compound; system; method; remark; specific resistance added to the clean boundary's [fΩ m²]; specific resistance [fΩ m²]; mean electron reflection probability [%]; Landauer conductance per area [×10¹⁵ S/m²]
Mg at the Σ3 (111)[1-10] symmetric tilt grain boundary in bcc W; W-site substitution, solute areal density 2.87 nm⁻²; PBEsol + spin-orbit coupling + Landauer transport; "the same calculation in r2SCAN missed its lab check on pure metals' clean boundaries; the functionals differ widely on the added resistance; may not be converged"; 0.14; 1.58; 55.5; 0.3518